Computed values

## orthorhombic silver sulfate, (100) plane strained biaxially by -2%
DFT (r2SCAN) results
hole mass (harmonic mean over directions): 1.417 m_e
energy relative to the unstrained cell: 2.787 meV/atom
mean in-plane stress, positive in tension: -1.462 GPa

## LaTiO2Se (P4/mmm)
DFT (r2SCAN) results
density of states within about 0.2 eV of the Fermi level: 0.374 states/eV per atom

## orthorhombic ordered In0.5Al0.25Ga0.25As0.25Sb0.75 (Amm2), [001]–[010] shear strain: +5.4%
HSEsol results
remark: doubtful: the k-mesh, or the interpolation on it, may be too coarse
calculated band gap: 0.16 eV

## tetragonal ordered ZnS0.5Se0.5 (P-4m2)
MACE-MPA-0 (machine-learned potential) results
bulk modulus: 63 GPa